DFT results

Q: What does HSE give for a Ga vacancy with added 2 H near the interface of Al2SiO5 on GaN(0001) (3.5 Å inside GaN from interface 1, Al2SiO5/GaN on the (0001) Ga face) (remark: one site in one model; a metastable level; this method missed its lab check)?
A: The ε(0/-1) − E_VBM, GaN is 1.30 eV.

Q: What does r²SCAN give for an N vacancy near the interface of SiO2 on GaN(1-100) (1.8 Å into the GaN from interface 2, at a site bonded to 4 Ga) (remark: one site in one model; a metastable level in HSE06; the defect moves or rebonds away from this site; its rebonding leaves an atom further out short of a bond; not converged with the cell's size; a charge may be bound only by the small cell; the same calculation in HSE06 missed its lab check)?
A: The ε(+3/+2) − E_VBM, GaN is 1.14 eV.

Task: estimate the HSE result for the nitrogen-vacancy–hydrogen complex near the interface of Al2O3-capped GaN(0001) (0.9 Å inside GaN from interface 2, Al2O3/GaN on the (000-1) N face) (remark: one site in one model; a metastable level; this method missed its lab check).
Answer: ε(+1/0) − E_VBM, GaN 2.38 eV

Task: estimate the HSE result for the nitrogen vacancy with an added hydrogen atom near the interface of Si3N4 deposited on the polar faces of GaN (1.2 Å inside the a-Si3N4 layer, measured from interface 1 with the Ga-face (0001) of GaN) (remark: one site in one model; the passivant doesn't stay bonded at the defect; this method missed its lab check).
Answer: ε(+2/0) − E_VBM, GaN 2.09 eV